DFT results

## Ta3TeI6Br (Cm)
HSE06+D3 results
theoretical minimum direct band gap: 1.19 eV
theoretical SOC-corrected band gap: 1.13 eV
density ρ: 7.81 g cm⁻³
energy relative to the most stable decomposition products: -2 meV/atom

## NaAgGa₂O₄ (I4̄, #82)
HSE results
theoretical minimum direct band gap: 2.87 eV

## Ca₂VN₃ (C2/c, #15)
HSE results
theoretical minimum direct band gap: 2.82 eV

## Ag2GeTeS2 (Imm2)
HSE results
theoretical minimum direct band gap: 0.98 eV
theoretical SOC-corrected band gap: 0.96 eV

## monazite-type SrSeO₄
HSE results
theoretical minimum direct band gap: 6.07 eV
theoretical SOC-corrected band gap: 6.07 eV
density ρ: 4.31 g cm⁻³
energy relative to the most stable decomposition products: -137 meV/atom
expt.: density 4.23 g/cm³ (monoclinic)

## anti-Ruddlesden-Popper Ca₄Sb₂O
HSE results
theoretical minimum direct band gap: 1.84 eV
theoretical SOC-corrected band gap: 1.34 eV

## PdSe (P4₂/mbc, #135)
HSE results
theoretical minimum direct band gap: 0.99 eV

## Tb₃GaO₆ (Cmc2₁, #36)
HSE results
remark: 4f levels left out
theoretical minimum direct band gap: 5.48 eV
theoretical SOC-corrected band gap: 5.32 eV

## CuV₂O₆ (P1̄, #2)
HSE results
theoretical minimum direct band gap: 3.79 eV
density ρ: 3.67 g cm⁻³
energy relative to the most stable decomposition products: 2 meV/atom

## Ra₂VO₄ (I4/mmm, #139)
r²SCAN+U results
theoretical minimum direct band gap: 1.37 eV

## NaNbN2 (R-3m)
r²SCANh results
theoretical minimum direct band gap: 2.19 eV
theoretical SOC-corrected band gap: 1.90 eV
density ρ: 5.05 g cm⁻³
energy relative to the most stable decomposition products: 14 meV/atom

## Ba2AsS3I (Pnma)
HSE results
theoretical minimum direct band gap: 3.50 eV
theoretical SOC-corrected band gap: 3.38 eV

## CdSiN₂ (Pna2₁, #33)
HSE results
theoretical minimum direct band gap: 3.35 eV

## orthorhombic ZnGeN2 (Pna21)
HSE results
theoretical minimum direct band gap: 3.21 eV
expt.: band gap 3.4 eV (photoluminescence)

## CsTaI6 (C2/c)
HSE results
theoretical minimum direct band gap: 1.65 eV

## HfGe2O6 (C2/c)
HSE results
theoretical minimum direct band gap: 6.00 eV
theoretical SOC-corrected band gap: 5.99 eV
density ρ: 5.48 g cm⁻³
energy relative to the most stable decomposition products: 25 meV/atom

## BiMg₂VO₆ (Pnma, #62)
HSE results
theoretical minimum direct band gap: 4.61 eV

## MgCdSeS (P3m1, #156)
HSE results
theoretical minimum direct band gap: 2.39 eV
theoretical SOC-corrected band gap: 2.25 eV

## Cu2ZnSiTeSe3 (Cm)
HSE results
theoretical minimum direct band gap: 1.34 eV
theoretical SOC-corrected band gap: 1.26 eV

## CaMgO₂ (Pmmn, #59)
HSE results
theoretical minimum direct band gap: 6.03 eV

## VO₂(B) (C2/m, #12)
r²SCANh results
theoretical minimum direct band gap: 0.86 eV
density ρ: 4.08 g cm⁻³
energy relative to the most stable decomposition products: 7 meV/atom
expt.: density 4.05 g/cm³ (VO2(B))

## arsenopyrite-type FeSbS
HSE results
theoretical minimum direct band gap: 1.69 eV

## Sb₂TeSe₂ (R3m, #160)
HSE results
theoretical minimum direct band gap: 0.49 eV
theoretical SOC-corrected band gap: 0.15 eV

## Mg3Nb6O11 (P-3m1)
HSE results
theoretical minimum direct band gap: 1.71 eV
theoretical SOC-corrected band gap: 1.18 eV
density ρ: 5.72 g cm⁻³
energy relative to the most stable decomposition products: -24 meV/atom